PBEsol gives BiLi$_3$ [P6$_3$/mmc] (+2.4% axial strain in the [11-20] direction) (remark: doubtful) an ε$_∞$ (isotropic average) of 10.18.

AM05 gives Al$_2$BN$_3$ [P6$_3$mc] an ε$_∞$ (isotropic average) of 4.797, a long-wavelength refractive index n$_∞$ averaged over polarisation directions of 2.190 and a birefringence Δn (n$_e$ − n$_o$) of -0.013.

PBEsol gives ordered In$_{0.25}$Al$_{0.75}$N [P3m1] ((0001) biaxial strain, ε = -1.5%) (remark: doubtful) an ε$_∞$ (isotropic average) of 5.369.

PBE gives Sb2AlP2As [P3m1] (remark: doubtful) an ε$_∞$ (isotropic average) of 11.40 and a long-wavelength refractive index n$_∞$ averaged over polarisation directions of 3.376.

AM05 gives Br$_2$ITl$_3$ [P-6m2] (-0.5% axial strain in the [0001] direction) an ε$_∞$ (isotropic average) of 5.477 and a long-wavelength refractive index n$_∞$ averaged over polarisation directions of 2.340.

PBE gives InN$_3$ScY [P3m1] an ε$_∞$ (isotropic average) of 9.134.

PBEsol predicts that C$_2$Ca-III [C2/m] has an ε$_∞$ (isotropic average) of 4.084 and a long-wavelength refractive index n$_∞$ averaged over polarisation directions of 2.021. As measured, C2Ca (tetragonal, I4/mmm) has a refractive index of 1.75 (at 589 nm, 298 K).

PBEsol predicts that MgTe [F-43m] has an ε$_∞$ (isotropic average) of 5.604, a long-wavelength refractive index n$_∞$ averaged over polarisation directions of 2.367 and a birefringence Δn (n$_e$ − n$_o$) of 0.000.

PBE predicts that tausonite (O$_3$SrTi) ((001) biaxial strain, ε = +1%) has an ε$_∞$ (isotropic average) of 6.239. Experiment gives unstrained O3SrTi (Pm-3m) an electronic permittivity of 6.1 (refractive index squared).

PBE+D3(BJ) predicts that 2H-S$_2$Sn [P-3m1] ((0001) biaxial strain, ε = +3%) (remark: doubtful) has an ε$_∞$ (isotropic average) of 8.792. As measured, unstrained S2Sn (P-3m1) has an electronic permittivity of 7.6 (in the basal plane, infrared reflectivity).

PBE gives Al3As2Sb [I-4m2] (remark: doubtful) an ε$_∞$ (isotropic average) of 10.74.

PBE gives cubic diamond (C) ((001) biaxial strain, ε = +3%) an ε$_∞$ (isotropic average) of 5.849, a long-wavelength refractive index n$_∞$ averaged over polarisation directions of 2.418 and a birefringence Δn (n$_e$ − n$_o$) of -0.085. Experimentally, unstrained C (diamond, Fd-3m) has an electronic permittivity of 5.66 (square of refractive index) and a refractive index of 2.4173 (at 589 nm, 298 K). Experimentally, unstrained C (graphite, P63/mmc) has a size of the birefringence of 0.5 (single crystal).